{"formula": "bare amorphous Al2O3", "case": "B atom (bonded to 3 Cl, and to O of the surface) of intact adsorbed BCl3, coverage 0.90 per nm²", "xc": "HSE06 ΔSCF on r2SCAN+rVV10 geometries", "remark": "its lab check passed, but had no case like this; one small patch, and a learned potential made the glass; at best metastable, as a reacted form is lower; a bond of the surface opens", "BE(B 1s) relative to E_vac of the surface prior to adsorption (single-line experimental calibration) [eV]": 199.13}
{"formula": "pristine Ta(110)", "case": "B atom (in BCl; bonded to Cl, and to 4 Ta of the surface) of reacted BCl3 (split into BCl (on Ta) and 2 × Cl (on Ta)), surface concentration Γ = 0.81 nm⁻²", "xc": "RPBE ΔSCF on r2SCAN+rVV10 geometries", "remark": "its lab check passed, but had no case like this; other products may be lower", "BE(B 1s) relative to the Fermi edge with single-line experimental calibration [eV]": 188.46}
{"formula": "Si(111) slab with every first-layer Si singly terminated by F", "case": "B atom (in BCl2; bonded to 2 Cl, and to F of the surface) of reacted BCl3 (split into BCl2F (with F from the slab, with no bond to the surface) and Cl (on Si)), surface concentration Γ = 0.87 nm⁻²", "xc": "HSE06 ΔSCF on r2SCAN+rVV10 geometries", "remark": "its lab check passed, but had no case like this; an idealized termination; other products may be lower", "BE(B 1s) relative to E_vac of the surface prior to adsorption (single-line experimental calibration) [eV]": 199.89}
{"formula": "bare β-Si3N4(10-10)", "case": "B atom (in BCl2; bonded to 2 Cl, and to N of the surface) of reacted BCl3 (split into BCl2 (on N) and Cl (on Si)), coverage 0.76 per nm²", "xc": "PBEsol ΔSCF on r2SCAN+rVV10 geometries", "remark": "its lab check passed, but had no case like this; other products may be lower; less sure, as electrons probably drifted into a level that the hole pulls down", "BE(B 1s) relative to E_vac of the surface prior to adsorption (single-line experimental calibration) [eV]": 197.76}
{"formula": "dimerized (100) surface of Si0.5Ge0.5 with (2×1) periodicity and one hydrogen atom adsorbed on each dimer atom", "case": "B atom (bonded to 4 H, and to Si of the surface) of intact adsorbed BH3, surface concentration Γ = 0.82 nm⁻²", "xc": "HSE06 ΔSCF on r2SCAN+rVV10 geometries", "remark": "its lab check passed, but had no case like this; one random arrangement of the alloy", "BE(B 1s) relative to E_vac of the surface prior to adsorption (single-line experimental calibration) [eV]": 192.80}